First-principles data

Task: estimate the HSE result for LaAsO4 (space group I4_1/amd, no. 141).
Answer: formation energy -2.50 eV/atom
In experiments on LaAsO4 (P21/c), the formation enthalpy is -1556.9 kJ/mol (298 K).

Task: estimate the r²SCAN result for Sc3CuIn2Al3 (space group P-62m, no. 189).
Answer: volume 19.2 Å³/atom

Q: What does HISS give for Y6SnSiC2 (space group Fm-3m)?
A: The calculated band gap is 0.00 eV.

Q: What does GGA-PBEsol give for Zr4AlB7 (space group P-6m2, no. 187) (remark: doubtful: the cell and its end members may not have kept one structure)?
A: The energy of mixing from ZrB2 and ZrAl2 in the P6/mmm structure is 162.5 meV/atom.

Q: What does HSE give for ordered Sc0.5Al0.5N (space group P3m1, no. 156) (2.5 GPa)?
A: The calculated smallest direct gap is 4.468 eV.

Task: estimate the PET-OMAD-S (machine-learned potential) result for Ir2CuAl6 (space group P-3m1).
Answer: lowest optical phonon at the zone centre (negative if imaginary) 65.07 cm⁻¹

Q: What does PET-MAD-S 1.6 (machine-learned potential) give for Y3Au2Ga (space group P4/mmm, no. 123)?
A: The formation energy is -0.83 eV/atom.

Q: What does GGA-PBEsol give for Pd2AuAl3 (space group P4/mmm, no. 123) (fixed Pd2NiAl3 cell)?
A: The resistivity times mean free path, ρλ (along c) is 9.844 10⁻¹⁶ Ω m².